Calculations on a Zn atom (bonded to 4 O at 1.88 to 2.36 Å) in a-InGaZnO4 model prepared by cooling at 3 K/ps (defect-free, quenched sample 3) with LAK on r2SCAN geometries (remark: such values missed their lab check; a learned potential made the glass) yield a ⁶⁷Zn quadrupole coupling C_Q (eQV_zz/h) of 40.0 MHz.